| formula | symmetry | system | theory | remark | ω_max(Γ) [1/cm] |
|---|---|---|---|---|---|
| BaSrTiSnO6 | Pmmm | at 7.5 GPa | DFT-PBE | without LO-TO splitting | 782 |
| Zn2TeSe | P-6m2 | - | SevenNet-l3i5 (machine-learned potential) | without LO-TO splitting | 252 |
| ordered AlAs₀.₅Sb₀.₅ | #115 | - | RPBE | without LO-TO splitting | 350 |
| Zn₄S₂SeTe | #156 | - | DFT-PBE | without LO-TO splitting | 315 |